We ran r2SCAN+rVV10 on a (110)-oriented PdTe₂O₅ surface (C2/c) (outermost layer Te (out of TeO₂), subsurface O, 2 O (out of TeO₂) and Te, from the bulk band edges) and found that its electron affinity is 3.51 eV. We ran r2SCAN on a (110)-oriented Ba₆Fe₈S₁₅ surface (I4/m) (outermost layer S, subsurface Ba, from the bulk band edges) and found that its electron affinity is 4.00 eV. We ran r2SCAN on the (211) surface of LuCu2O4 (I41/a) (ending in O over LuO2, from the bulk band edges) and found that its electron affinity is 5.07 eV. When a (0001)-oriented ZrS₂ surface (R3̄m) (outermost layer S, subsurface Zr, S and S, from the bulk band edges) is calculated with r2SCAN+rVV10, the electron affinity is 5.46 eV. We ran r2SCAN on a (001)-oriented surface of scottyite (BaCu₂Si₂O₇) (outermost layer 2 O, subsurface BaO₂ (out of BaSi₂O₂), O, 2 Si (out of BaSi₂O₂) and 2 Cu, from the bulk band edges) and found that its electron affinity is 5.04 eV. We ran HSE06 on a (101)-oriented CsSr₂Nb₃O₁₀ surface (P4/mmm) (outermost layer half a plane of O, subsurface O and Sr, from the bulk band edges) and found that its electron affinity is 3.78 eV. We ran r2SCAN+rVV10 on a (111̄)-oriented Cu₂HgSiTe₃S surface (Cm) (outermost layer half a plane of Hg, subsurface Te, from the bulk band edges) and found that its electron affinity is 4.25 eV. When a (001)-oriented Ca₂MnHfO₆ surface (P2₁/c) (outermost layer Ca₂O₂, subsurface 2 O, from the bulk band edges) is calculated with HSE06, the electron affinity is 1.69 eV. When the (2-1-14) surface of Cr2S3 (P-31c) (ending in 3 S over 4 Cr, from the bulk band edges) is calculated with r2SCAN, the electron affinity is 5.11 eV. When a (010)-oriented Ba₅Nb₂O₁₀ surface (Cmc2₁) (outermost layer O, subsurface 2 Ba and O, from the bulk band edges) is calculated with r2SCAN, the electron affinity is 0.50 eV. We ran r2SCAN+rVV10 on a (210)-oriented luzonite-type In₀.₇₅Ga₀.₂₅As surface (P4̄3m) (outermost layer half a plane of InGa, subsurface As, from the bulk band edges) and found that its electron affinity is 4.62 eV. We ran HSE06 on the (001) surface of MgCdGe2P4 (I-4) (ending in half a plane of P over CdGe, from the bulk band edges) and found that its electron affinity is 3.72 eV. When a (11̄1)-oriented CaLaFeSbO₆ surface (P1) (outermost layer half a plane of O, subsurface FeSb, from the bulk band edges) is calculated with r2SCAN+U, the electron affinity is 2.30 eV. When a (010)-oriented Sr₄Hf₃SnO₁₂ surface (P1̄) (outermost layer 2 O, subsurface SrO, from the bulk band edges) is calculated with r2SCAN, the electron affinity is 1.68 eV. We ran HSE06 on the (111) surface of Mg3P2 (Ia-3) (ending in 3 Mg over 3 Mg and 3 Mg, from the bulk band edges) and found that its electron affinity is 2.40 eV. We ran HSE06 on the (0001) surface of SrMnF6 (R-3) (ending in half a plane of Sr over 3 F, from the bulk band edges) and found that its electron affinity is 4.62 eV. When the (011) surface of MgH2Se2O8 (P21/c) (ending in O (out of HO) over half a plane of O, Se, H, H (out of HO) and 2 O, from the bulk band edges) is calculated with r2SCAN, the electron affinity is 4.60 eV. When the (100) surface of Na2Mg2FeH8 (Pbam) (ending in 2 H over H, from the bulk band edges) is calculated with r2SCAN, the electron affinity is 1.98 eV. When a (110)-oriented cubic Rb₂TiF₆ surface (outermost layer 2 F, subsurface Rb₂TiF₂, from the bulk band edges) is calculated with r2SCAN, the electron affinity is 3.56 eV. We ran HSE06 on the (01-12) surface of CaNi4O8 (R-3m) (ending in O over O and 2 Ni, from the bulk band edges) and found that its electron affinity is 5.45 eV. When a (0001)-oriented Li₂B₁₀H₁₀ surface (P6₄22) (outermost layer 2 H, subsurface Li, from the bulk band edges) is calculated with HSE06, the electron affinity is 1.42 eV. When the (20-1) surface of Zn(N3)2 (C2) (ending in half a plane of N over N, from the bulk band edges) is calculated with HSE06, the electron affinity is 2.27 eV. When a (110)-oriented spinel ZnMn₂O₄ surface (outermost layer half a plane of Zn, subsurface 2 O, from the bulk band edges) is calculated with r2SCAN+U, the electron affinity is 3.56 eV. We ran HSE06 on a (110)-oriented ordered AgGaTe₁.₅S₀.₅ surface (C2) (outermost layer Ag, subsurface Te, from the bulk band edges) and found that its electron affinity is 3.88 eV.